First-principles data

When ordered InSe0.5S0.5 in Pm, #6 (Pm configuration, 61% heteroatomic pairs) is calculated with PET-MAD-S 1.6+D3(BJ) (machine-learned potential), the volume is 27.8 Å³/atom.
When spinel CdCr2S4 in Fd-3m (-0.5% biaxial strain in the (001) plane) is calculated with PET-OMat-S (machine-learned potential), the lowest optical phonon at the zone centre (negative if imaginary) is 86.75 cm⁻¹.
We ran PET-OMAD-S (machine-learned potential) on Pb1 Se2 Zn1 in R-3m, #166 and found that its shear modulus (Hill average) is 20.17 GPa, its Young's modulus (Hill average) is 54.57 GPa, its elastic constant C11 is 80.75 GPa, its elastic constant C12 is 52.71 GPa, its elastic constant C13 is 46.90 GPa and its elastic constant C33 is 104.1 GPa.
When antifluorite Li2Se in Fm-3m, #225 (under biaxial strain of +0.5% in the (110) plane) is calculated with r2SCAN, the calculated band gap is 3.46 eV.
When ordered In0.8Ga0.2P0.2As0.8 in I4mm, #107 (+2.25% biaxial strain parallel to (001), zero out-of-plane strain) is calculated with PBE, the mean distance to the nearest neighbour is 2.740 Å, the shortest distance from As to its first shell of neighbours is 2.662 Å and the longest distance from As to its first shell of neighbours is 3.058 Å.
We ran PBEsol on Ge1 N4 O2 Si2 Ti1 in P1, #1 (uniaxially strained by +1% along [010]) and found that its longest distance from Ti to its first shell of neighbours is 1.917 Å and its mean transverse strain is -0.300 %.
When TiC in Fm-3m (on the lattice of HfC) is calculated with AM05 (remark: without LO-TO splitting), the highest zone-center phonon is 335 cm-1.
When O3 Sn1 Sr1 in Imma, #74 (under biaxial strain of -1.5% in the (001) plane) is calculated with PBEsol, the lowest optical phonon at the zone centre (negative if imaginary) is 88.16 cm⁻¹, the mean electronic relative permittivity is 4.369 and the long-wavelength refractive index (mean over directions) is 2.090.
We ran PBEsol on Ca1 Mg14 Nb1 in P-6m2, #187 (under biaxial strain of +0.8% in the (0001) plane) and found that its lattice constant a is 6.470 Å, its lattice constant c is 10.14 Å, its density is 2.137 g/cm³, its mean distance to the nearest neighbour is 3.065 Å, its shortest distance from Ca to its first shell of neighbours is 3.236 Å and its longest distance from Ca to its first shell of neighbours is 3.245 Å.
We ran PBEsol on ordered In0.75Al0.25As in Pmm2, #25 and found that its elastic Debye temperature is 263.5 K.
When S2 Sn1 Zn1 in I4/mcm, #140 (using the SnZnSe2 cell parameters) is calculated with PBE, the mean distance to the nearest neighbour is 2.747 Å and the mean distance from the S site to its 14 nearest neighbours is 3.394 Å.
We ran PBE on Cd1 Pb1 Sn1 Te3 in Cm, #8 and found that its volume is 33.3 Å³/atom.